| Crystal | Symmetry | System | Functional | Remark | Result |
|---|---|---|---|---|---|
| HfZr2C2 | R-3m | on the lattice of HfTi2C2 | r²SCAN-L | - | electronic density of states near the Fermi level (within about 0.2 eV) 0.346 states/eV per atom |
| hexagonal Y$_{3}$NiZn$_{2}$Al$_{3}$ | P-62m | - | DFT-r2SCAN | - | electronic density of states near the Fermi level (within about 0.2 eV) 0.597 states/eV per atom |
| tetragonal Fe$_{3}$GaAl$_{2}$ | P4/mmm | - | DFT-HSE06 | doubtful: it relaxed to a cell whose proportions differ from the given one's by over 8% | electronic density of states near the Fermi level (within about 0.2 eV) 0.257 states/eV per atom; spin polarization near E$_{F}$ -27.49 %; largest atomic spin magnetic moment 2.882 Bohr magnetons |
| rhombohedral GeIn$_{2}$Te$_{4}$ | R3m | - | r²SCAN+rVV10+SOC | - | electronic density of states near the Fermi level (within about 0.2 eV) 0.195 states/eV per atom |
| tetragonal MgCdCu$_{2}$ | I4/mmm | constrained to the MgAgCu$_{2}$ lattice | DFT-HSE06 | - | electronic density of states near the Fermi level (within about 0.2 eV) 0.255 states/eV per atom; mean Fermi velocity ⟨v$_{F}$⟩ 12.90 10⁵ m/s |
| TaZr2MoP4 | Pmm2 | - | DFT (LDA) | - | electronic density of states near the Fermi level (within about 0.2 eV) 0.669 states/eV per atom |
| Mo4Pt | R-3m | - | v2-sregTM | - | electronic density of states near the Fermi level (within about 0.2 eV) 0.811 states/eV per atom |
| cubic NiAlGe | F-43m | pressure: 12 GPa | DFT (LDA) | - | electronic density of states near the Fermi level (within about 0.2 eV) 0.309 states/eV per atom; mean Fermi velocity ⟨v$_{F}$⟩ 9.443 10⁵ m/s |
| monoclinic Sr$_{2}$SnGaSi | Pm | - | BEEF-vdW | - | electronic density of states near the Fermi level (within about 0.2 eV) 0.498 states/eV per atom |
| trigonal Li$_{3}$ScBi$_{2}$ | P-3m1 | - | DFT (LDA) | - | electronic density of states near the Fermi level (within about 0.2 eV) 0.174 states/eV per atom |
| orthorhombic PdAgO$_{2}$ | Pmmm | biaxially strained by -1% in the (001) plane | rev-vdW-DF2 | - | electronic density of states near the Fermi level (within about 0.2 eV) 0.465 states/eV per atom; mean Fermi velocity ⟨v$_{F}$⟩ 3.141 10⁵ m/s; energy relative to the unstrained structure 1.375 meV atom⁻¹; average in-plane stress (tensile positive) -1.373 GPa |
| cubic BaSrNb$_{2}$O$_{6}$ | Fm-3m | pressure: 10 GPa | DFT-PBEsol | - | electronic density of states near the Fermi level (within about 0.2 eV) 0.221 states/eV per atom |
| ZrTi3C2S2 | P3m1 | - | r²SCAN-L | - | electronic density of states near the Fermi level (within about 0.2 eV) 0.274 states/eV per atom |
| trigonal GaBNSb | P3m1 | biaxially strained by +1.2% in the (0001) plane | DFT-r2SCAN | - | electronic density of states near the Fermi level (within about 0.2 eV) 0.116 states/eV per atom; (ρλ)_avg over directions 42.33 10⁻¹⁶ Ω m²; basal-plane resistivity scaling figure of merit (ρ$_{0λ}$) 33.83 10⁻¹⁶ Ω m²; energy relative to the unstrained structure 3.801 meV atom⁻¹; average in-plane stress (tensile positive) 3.246 GPa |
| cubic W$_{6}$IrAl | Pm-3 | - | HSE12 | - | electronic density of states near the Fermi level (within about 0.2 eV) 0.681 states/eV per atom |
| cubic CuNiSb | F-43m | - | MS2 | - | electronic density of states near the Fermi level (within about 0.2 eV) 0.465 states/eV per atom; mean Fermi velocity ⟨v$_{F}$⟩ 8.548 10⁵ m/s |